Computed values

| formula | space group | case | functional | calculated VBM–CBM gap [eV] | lab value |
|---|---|---|---|---|---|
| intermetallic TiAgAl2 | No. 123 | at 6 GPa | DFT-LDA | 0.00 | - |
| AlAsGaSb | No. 156 | (0001) plane strained biaxially by -0.8% | GW (G0W0 from PBE) | 0.85 | - |
| 3C-SiC | F-43m | +3.6% shear strain between [001] and [110] | GW (G0W0 from PBE) | 2.03 | unstrained SiC (3C, F-43m): band gap 2.2 eV (298 K) |
| Ge5N8Si | No. 166 | - | GGA-PBE | 2.13 | - |
| Al3GaMgO8Zn | No. 160 | +1.6% (0001) biaxial strain, out-of-plane dimension fixed | HSE06@PBE | 5.51 | - |
| dialuminum trisulfide | No. 167 | (0001) plane strained biaxially by +1% | PW91 | 2.49 | unstrained Al2S3 (α, P61): band gap 4.1 eV (300 K) |
| barium strontium zirconium oxide (BaSrZr2O6) | No. 123 | at 12 GPa | HSE06@PBE | 5.28 | - |
| GeHfO7Y2 | No. 8 | - | GGA-PBE | 4.26 | - |